* BiSb₃Te₆ (Pm), atomically thin sheet, 1-layer slab: PBE+D3(BJ) E_vac − E_CBM 4.19 eV